Simulation summary

crystal, symmetry, system, theory, remark, result
Na₄PNBr₂, P3m1, -, PET-MAD-S 1.6 (machine-learned potential), -, minimum optical phonon frequency ω_min at the Γ point (imaginary modes negative) 44.51 cm-1
AlScLa₂O₆, P4/mmm, -, MACE-MPA-0 (machine-learned potential), -, minimum optical phonon frequency ω_min at the Γ point (imaginary modes negative) -193.3 cm-1
Ca3Pt3CdPb, R-3m, -, DFT-PBE, -, minimum optical phonon frequency ω_min at the Γ point (imaginary modes negative) -86.92 cm-1
cubic perovskite barium zirconium oxide, -, uniaxial strain ε = -1.2% along [111], DFT-PBEsol, -, minimum optical phonon frequency ω_min at the Γ point (imaginary modes negative) 100.1 cm-1
PbSi₃C₄, P3m1, +1.5% axial strain along [11-20] at fixed cross-section, MACE-MPA-0 (machine-learned potential), -, minimum optical phonon frequency ω_min at the Γ point (imaginary modes negative) 87.71 cm-1
TaAlPb₂O₆, P4/mmm, -, DFT (LDA), -, minimum optical phonon frequency ω_min at the Γ point (imaginary modes negative) 14.72 cm-1
Sb₂Se₂Te, R-3m, under biaxial strain of -1% in the (0001) plane, PBE+D3(BJ), -, minimum optical phonon frequency ω_min at the Γ point (imaginary modes negative) 58.04 cm-1
PdAg₂Br₄, P4/mmm, -, PET-OMAD-S (machine-learned potential), -, minimum optical phonon frequency ω_min at the Γ point (imaginary modes negative) -76.18 cm-1
ZnTe, P6422, -, bond-order (force field), doubtful: it relaxed to a cell whose proportions differ from the given one's by over 8%, minimum optical phonon frequency ω_min at the Γ point (imaginary modes negative) 35.67 cm-1
MgBrI, P3m1, +1.6% axial strain along [11-20] at fixed cross-section, PBE+D3(BJ), -, minimum optical phonon frequency ω_min at the Γ point (imaginary modes negative) 76.62 cm-1
ZnLiInS₂, I-4m2, -, DFT-PBEsol, -, minimum optical phonon frequency ω_min at the Γ point (imaginary modes negative) -29.39 cm-1; average high-frequency dielectric constant 8.567; direction-averaged n(0) 2.927
Ga4SbAs3, P-43m, on the lattice of In4SbAs3, DFT-PBE, doubtful, minimum optical phonon frequency ω_min at the Γ point (imaginary modes negative) 71.87 cm-1
Si, C2/m, +3.6% uniaxial strain along [100], PET-MAD-S 1.6 (machine-learned potential), -, minimum optical phonon frequency ω_min at the Γ point (imaginary modes negative) 126.0 cm-1
Hf₂GeO₆, I4/mmm, -, SevenNet-0 (machine-learned potential), -, minimum optical phonon frequency ω_min at the Γ point (imaginary modes negative) -196.9 cm-1
AlRuLa₂O₆, I4/m, -, MACE-MPA-0 (machine-learned potential), -, minimum optical phonon frequency ω_min at the Γ point (imaginary modes negative) -96.28 cm-1
ZrAl₂SrO₆, R32, -, SevenNet-l3i5 (machine-learned potential), -, minimum optical phonon frequency ω_min at the Γ point (imaginary modes negative) -212.0 cm-1
sulvanite copper niobium sulfide, P-43m, uniaxial strain ε = +2% along [001], MACE-MPA-0 (machine-learned potential), -, minimum optical phonon frequency ω_min at the Γ point (imaginary modes negative) 75.60 cm-1
Cd2SeTe, P3m1, -, PET-MAD-S 1.6 (machine-learned potential), -, minimum optical phonon frequency ω_min at the Γ point (imaginary modes negative) 28.95 cm-1
ordered AlP₀.₇₅As₀.₂₅, R3m, -, r²SCAN+D3(BJ), -, minimum optical phonon frequency ω_min at the Γ point (imaginary modes negative) 73.35 cm-1
GaIn₂NAs₂, Imm2, -, DFT-PBE, -, minimum optical phonon frequency ω_min at the Γ point (imaginary modes negative) 47.53 cm-1
HfSeTe, -, "2D sheet, biaxial in-plane strain ε = +4.8%", DFT-PBE, -, minimum optical phonon frequency ω_min at the Γ point (imaginary modes negative) 72.79 cm-1
wurtzite InAs, P63mc, -, DFT-PBEsol, -, minimum optical phonon frequency ω_min at the Γ point (imaginary modes negative) 36.01 cm-1
wurtzite magnesium telluride, -, -, MACE-MPA-0 (machine-learned potential), -, minimum optical phonon frequency ω_min at the Γ point (imaginary modes negative) 36.44 cm-1
K₅RbBr₆, C2/m, -, PBE+D3(BJ), -, minimum optical phonon frequency ω_min at the Γ point (imaginary modes negative) 54.69 cm-1
ordered Hf₀.₅Zr₀.₅C, P4/mmm, uniaxial strain ε = -1.2% along [001], PET-MAD-S 1.6 (machine-learned potential), -, minimum optical phonon frequency ω_min at the Γ point (imaginary modes negative) 166.9 cm-1
w-boron nitride, -, -, PET-OMAD-S (machine-learned potential), -, minimum optical phonon frequency ω_min at the Γ point (imaginary modes negative) 446.4 cm-1
Sb5Sn, R32, -, DFT (LDA), -, minimum optical phonon frequency ω_min at the Γ point (imaginary modes negative) -31.30 cm-1
Al₂TaTi, C2/m, -, DFT (LDA), -, minimum optical phonon frequency ω_min at the Γ point (imaginary modes negative) 97.55 cm-1
GeScGaTe₄, I-4m2, -, PET-MAD-S 1.6 (machine-learned potential), -, minimum optical phonon frequency ω_min at the Γ point (imaginary modes negative) -80.64 cm-1
hcp Ag, P63/mmc, +2.4% biaxial strain in the (10-10) plane, DFT (LDA), -, minimum optical phonon frequency ω_min at the Γ point (imaginary modes negative) 60.03 cm-1
ordered CaHf₀.₅Zr₀.₅O₃, I4/m, -, SevenNet-0 (machine-learned potential), -, minimum optical phonon frequency ω_min at the Γ point (imaginary modes negative) -171.8 cm-1
ordered In₀.₅Al₀.₅P₀.₅As₀.₅, P3m1, +1% biaxial (0001) strain at constant perpendicular cell length, SevenNet-0+D3(BJ) (machine-learned potential), -, minimum optical phonon frequency ω_min at the Γ point (imaginary modes negative) 64.74 cm-1